First-principles data

According to r2SCAN+rVV10, single-layer CuInP2S6 with the CuInP2S6 structure (at -2% biaxial strain, uniform polarization reversal at fixed lattice, starting with the dipole pointing up, s is the path length over all atoms) (remark: not checked against measurements) has a height of the mobile cation above the layer's middle at s = 0.24 Å of 1.13 Å, a height of the mobile cation above the layer's middle at s = 0.48 Å of 0.90 Å, a height of the mobile cation above the layer's middle at s = 0.71 Å of 0.68 Å, a height of the mobile cation above the layer's middle at s = 0.95 Å of 0.46 Å, a height of the mobile cation above the layer's middle at s = 1.17 Å of 0.24 Å and a height of the mobile cation above the layer's middle at s = 1.43 Å of 0.00 Å.